Simulation summary

r²SCAN+D3(BJ) run on zirconium ditelluride (ZrTe2) (P63/mmc, #194) finished: energy relative to the R-3m structure = 102.7 meV/atom
HSE03+SOC run on Nb3W5 (Im-3m, #229) finished: density of states within about 0.2 eV of the Fermi level = 0.413 states/eV per atom
r²SCAN run on MnSb4Se7 (C2/m, #12), up-up-down spin configuration finished: largest spin moment on one atom = 4.386 μB
HSE06+D3(BJ) run on Ti3S3Se2Te (P3m1, #156), at the lattice parameters of Mo3S3Se2Te finished: density of states within about 0.2 eV of the Fermi level = 0.270 states/eV per atom
rev-vdW-DF2 run on arsenic selenide (As2Se3) (C2/m, #12), pressure: 1.5 GPa finished: hole mass (harmonic mean over directions) = 0.204 m_e
r²SCAN+rVV10 run on Sc2Pd3Ag (P4mm), +1% biaxial strain in the (001) plane finished: density of states within about 0.2 eV of the Fermi level = 0.562 states/eV per atom
GGA-PBEsol run on Ta3NbCo8Ga4 (Pm-3m, #221), moments aligned ferromagnetically finished: net moment = 0.49 μB/atom
mBEEF run on NaRuO3 (R-3c, #167) (remark: not the ground state) finished: net moment = 0.44 μB/atom
HSE06+D3(BJ) run on H2VO3 (C2/c, #15), moments aligned ferromagnetically finished: net moment = 0.17 μB/atom
HSE12s run on Ta2CoAl4 (Cm) finished: net moment = 0.27 μB/atom
r²SCAN run on PbCu2SiTe4 (I222, #23), at the lattice parameters of BaCu2SiTe4 finished: median energy of the optical transitions = 2.914 eV
WC run on Ti3Ni3GeSi2 (Imm2) (remark: doubtful: it includes the strain energy of another functional's geometry) finished: energy of formation = -0.78 eV/atom
r²SCAN run on YLuSb (P4/nmm, #129) finished: bulk modulus = 68 GPa
vdW-DF-C09 run on HfPtIn5 (P4/mmm) finished: density of states within about 0.2 eV of the Fermi level = 0.421 states/eV per atom, shear modulus (Hill average) = 24.07 GPa, Young's modulus (Hill average) = 66.27 GPa, elastic constant C11 = 128.0 GPa, elastic constant C12 = 62.92 GPa, elastic constant C13 = 73.77 GPa
GGA-PBEsol run on Pd3CoPtNi7 (Pmm2, #25), at the lattice parameters of Fe3CoPtNi7 finished: net moment = 0.64 μB/atom
DFT-LDA run on ordered Si1.5Sn0.5C (P3m1, #156), under biaxial strain of +1.5% in the (0001) plane, other dimensions fixed finished: density of states within about 0.4 eV of the Fermi level = 0.119 states/eV per atom